Simulation summary

tetragonal LiLuO2 (space group I41/amd), element: Li
functional: harmonic phonons in HSE06 (as a correction to r²SCAN's)
one-dimensional root-mean-square displacement of lithium at 0 K (HSE06): 0.105 Å
one-dimensional root-mean-square displacement of lithium at 298 K (HSE06): 0.173 Å